Computed values

Te on Cd's site in zinc-blende CdTe in F-43m (charge +2, atom: Cd with 4 Te at 2.81 to 2.94 Å, 4.7 Å from the defect) was studied in HSE06 ΔSCF on r2SCAN geometries (remark: such values missed their lab check, which had only other elements), where its ΔE_B(Cd 3d) relative to the perfect crystal equals 0.57 eV.